First-principles data

formula; space group; system; method; remark; result
bare Al(111); -; recoil ejection of Al from the surface, kick 50° from the outward normal at a random open azimuth to the Al atom, which has 9 Al-Al bonds to the surface and is outermost, 0.83 nm² cell at 0 K; r2SCAN molecular dynamics; "this method missed its lab check on differences between elements' cohesive energies; it probably has to squeeze past another atom"; "recoil ejection threshold 6.39 eV; threshold recoil energy divided by the unrelaxed removal energy 1.52"
twin boundary on the (100) plane of β-Ga2O3; -; -; RPA; "not checked against measurements; a coarse k-mesh"; grain boundary energy 0.011 J/m^2
H2O adsorbed on an aluminum-terminated γ-TiAl(110) slab; -; -; optB88-vdW//rev-vdW-DF2; the same calculation in rev-vdW-DF2 missed its lab check; adsorption energy E_ads (negative = bound) -0.54 eV
one Pt dopant at a first-layer Mo lattice site of the Mo(100) slab; -; -; RPBE on rescaled rev-vdW-DF2 geometries; the same calculation in rev-vdW-DF2 missed its lab check on pure metals; "substitution energy of Pt for Mo relative to bulk Pt and bulk Mo -1.64 eV; segregation energy relative to the equivalent site 4.6 Å below the surface (negative if this site is favored) -1.83 eV"
bare tungsten(110); -; "reaction AlEt3 → AlEt2* + Et* (AlEt3 = triethylaluminium) at a full inhibitor layer of aniline (bound by aniline → C6H6N* + ½ H2; 2.0 per nm²), less one molecule per cell,, 1.48 nm² supercell"; r2SCAN+rVV10; an unconfirmed saddle; "r‡(Al–C) for the reacting atoms 2.65 angstrom; r‡(Al–W) for the reacting atoms 2.82 angstrom; r‡(C–W) for the reacting atoms 2.29 angstrom"
hydroxylated monoclinic ZrO2(-111), with 4.5 bridging OH per nm²; -; "reaction [C4H10O3P]H* + HfCl4 → [C4H10O3P]HfCl3* + HCl at a full inhibitor layer of butylphosphonic acid (bound by BuPO3H2 + OH* → PC4H10O3* + H2O; 4.5 per nm²), 1.33 nm² cell, gas at 10 Pa"; transition-state theory on HSE06-D3(BJ)//r2SCAN+rVV10; "not checked against measurements; an unconfirmed saddle; the reference layer relaxed to a lower form; with estimated vibrations"; "Arrhenius activation energy at 250 °C, relative to the adsorbed state 1.52 eV; log k (base 10, k in s⁻¹) for the surface reaction from the adsorbed state at 250 °C -1.6; lg of the reactive collision probability at the surface at 250 °C -5.3"
Cs adatom on free-standing single-layer 1H-MoS2 with a 21.8° tilt boundary of 5- and 7-fold rings containing Mo-Mo bonds; -; -; r2SCAN+rVV10; not checked against measurements; energy barrier for passing through the monolayer from the landing site 8.19 eV
gas-phase reaction Te(NiPr2)2 → TeH(NiPr2) + iPrN=CMe2; -; -; PBE0-D3(BJ); not checked against measurements; "ΔH‡_298K for a single step 171.3 kJ/mol; one-step activation entropy at 298 K and 1 bar -4 J/(mol K)"
gaseous ZnMe(dmp); -; name: (3-dimethylaminopropyl)(methyl)zinc; B2GP-PLYP-D3(BJ)//ωB97X-D3(BJ); not checked against measurements; "VIE 8.15 eV; adiabatic IP 7.12 eV"
amorphous InGaZnO_x (In/Ga/Zn molar ratio 1/3/6); -; "Zn atom (bonded to 3 O and 1 H; to 4 O without the defect; 1.85 Å from the defect) at an O vacancy holding two H (charge +2; as one H on metal and a hydroxyl; the missing O was bonded to 1 In, 1 Ga and 2 Zn; nearest metals Ga at 1.9 Å, Zn at 2.0 Å, Zn at 2.2 Å, In at 3.1 Å and Ga at 3.5 Å)"; r2SCAN meta-GGA; "such values missed their lab check; a learned potential made the glass"; "zinc-67 quadrupolar coupling C_Q -27.3 MHz; quadrupole asymmetry parameter η 0.59"
single Sr atom on freestanding pristine monolayer MoSe2 in the 1H phase; -; adsorbed state, relaxed; r2SCAN+rVV10; the spin state depends on the k-mesh; "m_Hirshfeld(Sr) 0.60 μB; net spin moment 2 μB"
slab model of the orthorhombic Pca21 Hf0.5Zr0.5O2 (001) surface (free-standing, 8 cation layers); -; c-axis polarization, alternating hafnium and zirconium planes, uptake of 2 H2O per face, negative face gaining 1 H⁺ from the positive face, both per 26 Å² cell; LDA on r2SCAN+rVV10 geometries; "not checked against measurements; sensitive to the arrangement of H"; ΔE_vac (P+ surface minus P− surface) 0.61 eV
CsCl-type RhAl(110) with 8.0 C atoms per nm², deposited at random and annealed; -; mean of 2 samples, 100 Å² surface cell; r2SCAN meta-GGA; -; "d_Al-C (mean, added atom–substrate bonds) 2.03 angstrom; d_Rh-C (mean, added atom–substrate bonds) 2.16 angstrom"
the gas-phase ion-pair formation e⁻ + Si(SiH3)Cl2 → SiCl2⁻ + SiH3⁺ + e⁻; -; -; r2SCAN-D4//ωB97X-D3(BJ); not checked against measurements; reaction threshold energy from thermochemistry at 0 K 8.68 eV
Pt; Fm-3m; Cl trapped at a vacancy, equilibrium vacancies, 1 bar Cl2, compound formation excluded; PBEsol on rescaled r2SCAN geometries; "not checked against measurements; run without spin, though r2SCAN would give the crystal moments"; "log10 of the chlorine solubility (atoms per host atom) at 100 °C -38.6; log10 of the chlorine solubility (atoms per host atom) at 400 °C -22.9; log10 of the chlorine solubility (atoms per host atom) at 800 °C -15.5"
dissociation of adsorbed cyclo[C(CH2CH3)(O)CHCHCHCH] into adsorbed EtCp and adsorbed O on the Ir(111) surface; -; -; optB88-vdW//rev-vdW-DF2; the same calculation in rev-vdW-DF2 missed its lab check; transition-state energy relative to the adsorbed reactant 0.89 eV
hydrogenated amorphous SiCN with 21 atomic percent hydrogen (simulated as Si46N32C26H28); -; one HF molecule; PBE0-D3(BJ) on r2SCAN+rVV10 geometries; "not checked against measurements; the glass is a bond-switching model; for the intact gas, which may also react with the glass"; median over 5 cells of the minimum solution energy (relative to the free gas, negative if bound) -0.65 eV
wurtzite GaN; -; N-on-Ga antisite defect, charge state +2, Cs symmetry; r2SCAN meta-GGA; -; "d_min(N–N) at the defect 1.305 angstrom; total spin magnetic moment 0 μB"
gaseous SnMe2(OMe)⁺; -; singlet, cation of: methoxodimethyltin; ωB97X-D3(BJ); -; "Sn partial atomic charge (Hirshfeld) 0.90 e; Hirshfeld group charge of each methyl ligand 0.10 e; Hirshfeld partial charge on the methoxido ligand -0.09 e"
Rh adatom on freestanding 1H-MoS2 (monolayer) with a triple S-column vacancy around one ring; -; adsorption geometry, 75-atom sheet under periodic boundary conditions; r2SCAN+rVV10; -; "HOMO energy referenced to vacuum at the atom-bearing face -5.61 eV; lowest unoccupied eigenvalue aligned to the electrostatic vacuum potential on the atom's side -5.29 eV"
monoclinic HfO2; P21/c; Fe on Hf's site, charge -2, spin 2, about C1 symmetry, nucleus: O with 2 Hf at 1.99 to 2.01 Å and 1 Fe at 2.15 Å, 2.15 Å from the atom with the most spin; DD-PBE0 on HSE06 geometries; -; "Fermi contact hyperfine coupling a_iso of ¹⁷O -9.10 MHz; ¹⁷O axial hyperfine parameter b with A∥ = a + 2b -2.04 MHz; eQV_zz/h at the ¹⁷O nucleus -0.45 MHz; atomic spin population (Voronoi partitioning) 0.052 electrons"
first intermediate in the aqueous cleavage of the Si-O bond of Si(OSiH3)(OH)2-OSiH3 (a cluster model of SiO2) by HF with HCl; -; "3 further explicit waters, etchant at 1 mol/L, its parts already together, associative path; at this point: adduct"; ωB97M-V/SMD//B3LYP-D4; -; "Si(central)–O(leaving) Wiberg index 0.70; IAO net charge q(Si) of the central atom 1.92 e; intrinsic atomic orbital (IAO) charge of the departing oxygen -1.02 e; WBI of the newly formed Si–F bond 0.50"
SiO2 (amorphous, 4.1 surface OH per nm²); -; "C atom (in C11H24N3Zr; bonded to 3 H and N; C-N 1.44 Å; one of 2 alike) of reacted ZrCp(NMe2)3 (turned into C11H24N3Zr (with H from the slab, on O)), θ = 0.69 nm⁻²"; HSE06 ΔSCF on r2SCAN+rVV10 geometries; "not checked against measurements; one small patch, and a learned potential made the glass; the surface is metastable, as it has a lower form; other products may be lower"; C 1s core-level shift (CLS) referenced to C with 3 H and one N as bonded neighbors in an isolated ZrCp(NMe2)3 molecule -0.56 eV
gas-phase ligand exchange Ir(MeCp)(chd) + Al(CH3)3 → Ir(CH3)(chd) + Al(MeCp)(CH3)2; -; chd: 1,3-cyclohexadiene; transition-state theory with Eckart tunneling on PW6B95-D3(BJ)//ωB97X-D3(BJ); "not checked against measurements; in ωB97M-V at 300 °C it's limited by the products' separation, so only an upper bound"; "log10 k_HPL at 100 °C (k in cm³/molecule/s) -32.5; log10 k_HPL at 200 °C (k in cm³/molecule/s) -27.4; log10 k_HPL at 300 °C (k in cm³/molecule/s) -24.1; log10 k_HPL at 400 °C (k in cm³/molecule/s) -22.2"